r²SCAN on r²SCAN+rVV10 geometries predicts that Sr in place of Pb at the 180° domain wall on (110) in tetragonal PbTiO3 (with a and b clamped to SrTiO3, charge 0, defect at (0, 0, 0) of the non-polar parent's cell, one defect per 91 Å² of wall) (remark: not checked against measurements) has a defect binding energy at the domain wall, where positive values favour binding of 0.096 eV and a magnitude of the defect energy difference between the two domains of 0.000 eV.
LDA on r²SCAN+rVV10 geometries gives Zr in place of Hf at the 180° domain wall on (110) in polar orthorhombic (Pca21) HfO2 (with the tetragonal pattern reversed and the polar layers in register, charge 0, defect at (0, 0, 0) of the non-polar parent's cell, one defect per 73 Å² of wall) (remark: not checked against measurements) a defect binding energy at the domain wall, where positive values favour binding of 0.001 eV and a magnitude of the defect energy difference between the two domains of 0.000 eV.
LDA on r²SCAN+rVV10 geometries gives N substituting for O at the head-to-tail 90° (101) domain wall in tetragonal PbTiO3 (defect at (0.5, 0.5, 0) in the nonpolar prototype cell, charge -1, areal density on the wall of 1 per 89 Å²) (remark: not checked against measurements; the periodic cell distorts the wall's potential step; uncorrected for its images' field, which can attract the wall) a defect binding energy at the domain wall, where positive values favour binding of -0.003 eV and a magnitude of the defect energy difference between the two domains of 0.065 eV.
r²SCAN on r²SCAN+rVV10 geometries gives F_O at the 180° (21-30) domain wall in wurtzite ZnO (IDB* inversion domain boundary, kinks every 2½ unit cells, wall step by motion of these kinks, defect charge +1, 1 defect per 89 Å² of wall) (remark: not checked against measurements; uncorrected for its images' field, which can attract the wall) a defect binding energy at the domain wall, where positive values favour binding of 0.149 eV and a magnitude of the defect energy difference between the two domains of 0.001 eV.
HSE06 on r²SCAN+rVV10 geometries gives N_O at the 180° (21-30) domain wall in wurtzite ZnO (IDB* inversion domain boundary, kinks every 2½ unit cells, wall step by motion of these kinks, defect charge -1, 1 defect per 89 Å² of wall) (remark: not checked against measurements; uncorrected for its images' field, which can attract the wall) a defect binding energy at the domain wall, where positive values favour binding of 0.030 eV and a magnitude of the defect energy difference between the two domains of 0.001 eV.
r²SCAN+rVV10 gives N in place of O at the 180° domain wall on (010) in polar orthorhombic (Pca21) ZrO2 (with the tetragonal pattern kept and the polar layers in register, charge -1, defect at (0.25, 0.75, 0.25) of the non-polar parent's cell, 3-fold O site, one defect per 54 Å² of wall) (remark: not checked against measurements; the wall slides freely from some places; uncorrected for its images' field, which can attract the wall) a defect binding energy at the domain wall, where positive values favour binding of 0.362 eV.
LDA on r²SCAN+rVV10 geometries predicts that the Fe_Ti–V_O defect complex at the 180° (100) domain wall in tetragonal BaTiO3 (in-plane lattice (a, b) clamped to SrTiO3, charge +1, defect coordinates (0.5, 0.5, 0.5) and (0.5, 0.5, 0) referred to the non-polar parent unit cell, 1 defect / 65 Å² of wall) (remark: not checked against measurements; one structure has almost no gap; the spin state differs between the structures; the defect partly reverses its neighbours; uncorrected for its images' field, which can attract the wall) has a defect binding energy at the domain wall, where positive values favour binding of 0.022 eV and a magnitude of the defect energy difference between the two domains of 0.052 eV.
r²SCAN on r²SCAN+rVV10 geometries gives La in place of Hf paired with a vacancy of O at the 180° domain wall on (100) in polar orthorhombic (Pca21) HfO2 (with the tetragonal pattern reversed and the polar layers in register, charge +1, defect at (0, 0, 0) and (-0.25, -0.25, 0.25) of the non-polar parent's cell, 3-fold O site, one defect per 51 Å² of wall) (remark: not checked against measurements; the wall slides freely from some places; the wall is held partway through a step, so it depends on the defects' spacing; uncorrected for its images' field, which can attract the wall) a defect binding energy at the domain wall, where positive values favour binding of 1.119 eV.